Computed values

r2SCAN meta-GGA run on MgHgS2 (space group Cm) finished: mean onsite force constant of the magnesium atoms = 105 N/m, mean onsite force constant of the mercury atoms = 71 N/m, mean onsite force constant of the sulfur atoms = 118 N/m